Simulation summary

| Compound | Space group | Case | Theory | Remark | Result |
|---|---|---|---|---|---|
| the gas-phase reaction TeMe(NH2) → TeMe + NH2 | - | - | PBE0-D3(BJ) | - | Te-N bond length to the leaving ligand in the reactant 2.029 angstrom; summed Wiberg-Mayer bond order to the departing ligand 0.94; relaxed force constant of the dissociating bond 246 N/m; q_Bader(LG), reactant (LG = leaving group) -0.43 e; bond snapping energy (electronic, unrelaxed fragments) 256 kJ/mol |
| low-density amorphous structure of InGaZnO4 at 5.24 grams per cubic centimetre | - | O atom (neighbours Ga at 1.82 Å (which has 3 O), Zn at 2.05 Å (4 O), Zn at 2.15 Å (4 O), In at 2.53 Å (5 O); 2.06 Å from the defect) at an O vacancy (charge +1; the missing O was bonded to 2 Ga and 1 Zn; nearest metals Ga at 1.6 Å, Ga at 1.8 Å, Zn at 2.0 Å, Zn at 3.1 Å and Ga at 3.7 Å) | DFT-r2SCAN | not checked against measurements; a learned potential made the glass; this form is never the stable one in HSE06 | ¹⁷O Fermi contact term -37.3 MHz; oxygen-17 principal hyperfine parameter A of smallest magnitude -21.2 MHz; principal ¹⁷O hyperfine coupling constant of intermediate magnitude -21.3 MHz; ¹⁷O HFC tensor principal value of greatest magnitude -69.5 MHz |
| bare TiSi2 (001) substrate (C54 phase) | - | Si atom (in SiH2; bonded to 2 H, and to 2 Si and Ti of the surface) of reacted SiH2I2 (split into SiH2 (on Si and Ti) and 2 × I (on Ti)), adsorption density 0.64 nm⁻² | r2SCAN+rVV10 | the thin slab distorts; the surface is metastable, as it has a lower form; other products may be lower | distance from Si to its nearest bonded H neighbour 1.49 angstrom; longest Si–H bond length 1.63 angstrom; d(Si–Si) to the surface 2.31 angstrom; adsorbate–surface Si–Ti bond length 2.66 angstrom; z − z(top heavy atom of the adsorbate-free surface) 1.8 angstrom |
| quartz (silica) | P3221, trigonal | scandium on the silicon site (ScSi), ground-state structure at each charge state q | DFT-r2SCAN | not checked against measurements | lowest principal value of the defect elastic dipole, q = -1, Fermi energy at the valence-band maximum (expansion positive) 1.1 eV; P_2 (principal elastic dipole components ordered P_1 ≤ P_2 ≤ P_3, positive = expansive), q = -1, E_F = E_VBM 4.5 eV; maximum eigenvalue of the elastic dipole tensor P_ij for q = -1 and E_F = E_VBM (positive = expansive) 10.0 eV |
| β-Si3N4(0001) with 6.0 NH2 and 6.0 NH per nm² | - | Sn atom (bonded to 4 Cl, and to N of the surface) of intact adsorbed SnCl4, coverage 0.67 per nm² | r2SCAN+rVV10 | - | distance from Sn to its nearest bonded Cl neighbour 2.35 angstrom; longest Sn–Cl bond length 2.42 angstrom; adsorbate–surface Sn–N bond length 2.15 angstrom; z − z(top heavy atom of the adsorbate-free surface) 2.1 angstrom |
| Σ43 (335)[1-10] symmetric tilt grain boundary in CsCl-type IrAl | - | - | DFT-PBEsol | not checked against measurements | grain boundary energy 1.405 J/m^2 |
| gas-phase dissociative electron attachment e⁻ + GeMe3(O2CH) → GeMe3⁻ + O2CH | - | - | B2GP-PLYP-D3(BJ)//ωB97X-D3(BJ) | not checked against measurements | E_th (thermochemical, 0 K) 3.59 eV |
| gas-phase dissociative electron attachment e⁻ + InH2(tBu) → InH2 + tBu⁻ | - | - | PBE0-D3(BJ)//ωB97X-D3(BJ) | not checked against measurements | E_th (thermochemical, 0 K) 2.28 eV |
| bare Pt(111) | - | tricarbonyl(trimethylenemethane)ruthenium adsorbed on a full inhibitor layer of aniline (bound by aniline → aniline*; 1.8 per nm²), 1.67 nm² cell | r2SCAN+rVV10 | not checked against measurements; it binds more strongly between the inhibitors | adsorption energy for molecular (undissociated) adsorption, negative if favourable -0.76 eV |
| SrPb3 | Pm-3m | r2SCAN structure | r2SCAN + spin-orbit coupling | the lattice has imaginary phonons at 295 K in one or more functionals | ballistic conductance per unit area across the (001) plane 0.226 ×10¹⁵ S/m²; ballistic conductance per unit area across the (110) plane 0.248 ×10¹⁵ S/m²; ballistic conductance per unit area across the (111) plane 0.252 ×10¹⁵ S/m² |
| an isolated pair of neutral S and V atoms | - | lowest electronic state found, relative to the separate atoms | scalar-relativistic ωB97M-V | not checked against measurements | interatomic potential energy U(r) at r = 0.2 Å 7156.0 eV; interatomic potential energy U(r) at r = 0.25 Å 4595.6 eV; interatomic potential energy U(r) at r = 0.3 Å 3044.3 eV; interatomic potential energy U(r) at r = 0.35 Å 2070.1 eV; interatomic potential energy U(r) at r = 0.4 Å 1460.0 eV; interatomic potential energy U(r) at r = 0.45 Å 1064.0 eV |
| vacuum-separated HfO2 (111) slab containing 3 cation planes and constructed from the non-centrosymmetric orthorhombic structure (space group Pca2_1) | - | polar along c, each face carrying 4 H2O per 45 Å² cell, with 1 H⁺ fewer on the positive face and 1 more on the negative face | r2SCAN+rVV10 | not checked against measurements | cation-plane spacing d(1–2), numbered inwards from the face at the positive end of the polarisation 2.941 angstrom; cation-plane spacing d(2–3), numbered inwards from the face at the positive end of the polarisation 2.929 angstrom |
| Al substituting for Si at the Σ9 (221)[1-10] symmetric tilt grain boundary in fluorite CoSi2 | - | area per solute atom of 1.27 nm² | DFT-PBEsol | not checked against measurements | impurity segregation energy at the most favourable site with respect to a substitutional lattice site in bulk CoSi2 (negative = exothermic) -0.36 eV |
| 4H-silicon carbide | - | cobalt on the silicon site (CoSi), at a hexagonal (h) Si lattice site, total spin moment 0 μB in the +1 charge state and 1 μB in the 0 charge state | DFT-r2SCAN | from an extrapolated curve; such barriers missed their lab check, and real ones can be far lower | ΔE_b for electron capture, q = +1 (classical, from potential energy curves along the configuration coordinate) 1.69 eV |
| anatase TiO2:Sc (4 Sc replacing Ti, 2 O vacancies, 8-formula-unit cell) | - | lowest-energy config. found, stress = 0, SG C2/m, ideal anatase axes, a ≤ b, single domain, const. strain, T = 0 K | r2SCAN+rVV10 with PBEsol's Born charges and ε∞ | this method missed its lab check; the anatase cell is partly reconstructed | smallest eigenvalue of the static dielectric tensor 12.6; middle eigenvalue of ε_static 13.4; max. principal static k-value 20.3 |
| MoF6* dissociation to MoF5* + F* on CH3/Mo(110) with 5.3 CH3 species/nm² | - | periodic surface cell of 1.12 square nanometres | r2SCAN+rVV10//rev-vdW-DF2 | the same calculation in rev-vdW-DF2 missed its lab check on clean surfaces' barriers; the barrier may be too high, as the path starts above the reactants' lowest state; it binds differently on the clean surface; the clean surface's value is doubtful | ΔE_TS relative to the clean surface (gas-phase reference for both) -0.07 eV |
| interstitial H at the RuAl(110)/Ti(0001) coincidence interface | - | one impurity atom per 1.26 nm², near-coincidence match of 10:18 surface cells, in-plane rotation 5.3°, misfit accommodated by straining the titanium -2.2% and -4.2% | DFT-r2SCAN | not checked against measurements; an idealized interface, with no sites tried inside the Ti | minimum segregation energy over all sites, referenced to an interstitial site in bulk RuAl (negative = attractive) -0.84 eV |
| yttrium-doped wurtzite GaN (33.3% of cation sites) | - | (0001) film, +3% biaxial strain, one Ga32Y16N48 SQS, lowest-barrier unconstrained switching path found, 48 f.u. | r2SCAN+rVV10 | not checked against measurements | ferroelectric switching barrier 48.6 meV per formula unit |
| zincblende GaN with 33.3% La cation substitution | - | cell and ions relaxed to zero stress, single Ga32La16N48 SQS cell | r2SCAN+rVV10 | not checked against measurements | a 4.823 angstrom |
| (111)-oriented germanium in which every top surface atom carries one H atom | - | etch step (*Ge)3GeH + HBr(g) → (*Ge)3GeBr + H2(g) (HBr replacing H), lateral cell size: 1.25 nm² | RPBE//r2SCAN+rVV10 | not checked against measurements | reactant adsorption energy (negative if bound) 0.05 eV; overall reaction energy (isolated reactants to isolated products) -0.71 eV; reaction energy ΔE_r (free reactants to adsorbed products, desorption excluded) -0.71 eV; desorption energy of the gas-phase product 0.00 eV |
| gaseous MoCp2F2 | - | name: bis(cyclopentadienyl)difluoromolybdenum | binary-encounter-Bethe (BEB) theory on Hartree-Fock orbitals with an ωB97M-V threshold | not checked against measurements; Hartree-Fock's electronic state may differ from DFT's | total electron-impact ionization cross section at 8 eV 0.284 Å²; total electron-impact ionization cross section at 10 eV 0.786 Å²; total electron-impact ionization cross section at 12 eV 1.96 Å²; total electron-impact ionization cross section at 15 eV 3.91 Å²; total electron-impact ionization cross section at 20 eV 8.97 Å²; total electron-impact ionization cross section at 30 eV 17.2 Å² |
| gas-phase dissociative electron attachment e⁻ + GeEt4 → GeEt3⁻ + C2H5 | - | - | B2GP-PLYP-D3(BJ)//ωB97X-D3(BJ) | not checked against measurements | E_th (thermochemical, 0 K) 2.00 eV |
| bare Ru(0001) | - | reaction RuCpEt(CO)2 → C9H9O2Ru* + H* (by C-H scission; RuCpEt(CO)2 = dicarbonyl(cyclopentadienyl)(ethyl)ruthenium) at a full inhibitor layer of bis(dimethylamino)dimethylsilane (bound by SiMe2(NMe2)2 → SiC6H17N2* + ½ H2; 1.9 per nm²), 1.57 nm² cell, gas at 10 Pa | transition-state theory on r2SCAN+rVV10 | not checked against measurements; an unconfirmed saddle; assumes that the H is carried off; the inhibitors move aside, over an unknown barrier; with estimated vibrations | log₁₀ of the net reaction rate per surface site (s⁻¹) at 150 °C, side reactions ignored -5.0; log₁₀ of the net reaction rate per surface site (s⁻¹) at 250 °C, side reactions ignored -4.6; log₁₀ of the net reaction rate per surface site (s⁻¹) at 350 °C, side reactions ignored -4.4 |
| bare NiAl(110) surface | - | F atom (bonded to Al of the surface) of reacted CF (split into C (on Al and Ni) and F (on Al)), adsorption density 1.08 nm⁻² | PBEsol ΔSCF on r2SCAN+rVV10 geometries | its lab check passed, but had no case like this; other products may be lower | binding energy E_b of the fluorine 1s level with respect to the Fermi energy after calibration to one experimental line 683.45 eV |
| hexagonal gallium nitride | - | vacancy–vacancy defect pair (VN–VGa), net spin moment: 1 μB for charge +3, 2 μB for charge +2 | HISS | the spin is unsure; may be a broken-symmetry spin state; such values missed their lab check | vertical optical emission energy, conduction band to defect, charge +3 before capture 2.73 eV; vertical photoionization energy for hole emission from charge state +3 1.33 eV |
| a-In-Ga-O (cation ratio In:Ga = 3:1) | - | O atom (bonded to 1 In and 2 Ga at 1.86 to 2.14 Å), quenched, defect-free, sample ID 2 | r2SCAN with semicore states | such values missed their lab check; a learned potential made the glass | ¹⁷O quadrupole coupling C_Q (eQV_zz/h) 6.44 MHz |
| zinc-blende Si0.5Ge0.5 | F-43m, cubic | hydrogen–carbon defect pair (H_i–C_Si), ordered alloy, ground-state structure in each charge state | DFT-HSE06 | not checked against measurements | defect relaxation volume for q = 0 -7.7 Å³; formation energy sensitivity to equibiaxial tensile strain in the (001) plane for the defect with charge 0, ∂E_form/∂ε 53 meV/%; rate of change of the formation energy with uniaxial-stress tensile strain along [110], q = 0, lowest value over orientations -27 meV/%; strain derivative of the defect formation energy for uniaxial stress along [110] (tensile strain positive), charge state 0, maximum over defect orientations 78 meV/% |
| a-In-Zn-O (cation ratio In:Zn = 1:1) | - | O atom (bonded to 2 In and 2 Zn; 2.47 Å from the defect) (the higher in coupling of 2 such) at interstitial H (charge -1; as H on metal; nearest metals Zn at 1.7 Å, Zn at 1.8 Å, In at 2.8 Å, Zn at 2.9 Å and Zn at 3.1 Å) | DFT-r2SCAN | such values missed their lab check; a learned potential made the glass; usually not the lowest form at this charge | ¹⁷O quadrupole coupling C_Q (eQV_zz/h) 3.59 MHz; electric-field-gradient (EFG) asymmetry η 0.13 |
| a free-standing (001) film of 12 cation layers cut from rutile (P42/mnm) TiO2 | - | bare | r2SCAN+rVV10 | the same calculation in HSE06 missed its lab check; the k-mesh can miss a band edge | IE from the bulk valence band edge (two-face mean) 5.96 eV |
| Li adatom on free-standing O-doped 1H-WS2 monolayer (one upper-face S replaced by O) | - | at the first-order saddle point of the penetration path | r2SCAN+rVV10 | - | height above the mid-plane of the sheet -0.15 angstrom; net Bader charge of Li 0.80 e; site-projected moment of Li (Hirshfeld scheme) 0.03 μB; total magnetic moment 1 μB; nearest-neighbor Li–O distance 2.02 angstrom; nearest-neighbor Li–W distance 2.13 angstrom |
| the gas-phase addition MoO2Cl2 + Si2H6 → MoO(SiH3O)(SiH3)Cl2 | - | - | ωB97X-D3(BJ) | - | ΔS‡ (298 K, 1 bar, singlet path, vs. separated reactants) -171.8 J/(mol K); ZPE(TS) − ΣZPE(isolated reactants) for the singlet path 8.9 kJ/mol |
| the reactant complex of the gas-phase abstraction Al(CH3)3 + H → Al(CH2)(CH3)2 + H2 | - | doublet | r2SCAN-D4//ωB97X-D3(BJ) | not checked against measurements | enthalpy change from the free reactants at 298 K -49.2 kJ/mol |